Calculated properties

Task: estimate the HSE06 on r2SCAN geometries result for an O vacancy (charge +1; the missing O was bonded to 1 Ga and 3 Zn; nearest metals Ga at 1.6 Å, Zn at 2.0 Å, Zn at 2.7 Å, Zn at 2.8 Å and Ga at 3.6 Å) in amorphous InGaZnO4 (remark: not checked against measurements; a learned potential made the glass; this form is never the stable one in HSE06).
Answer: standard deviation of the whole ESR pattern from In, Ga and H hyperfine splittings 80.3 mT, standard deviation of the whole ESR pattern from In, Ga and H hyperfine splittings (without the nucleus that adds most) 3.4 mT and participation ratio of the spin (as a share of a cell of about 170 atoms) 0.031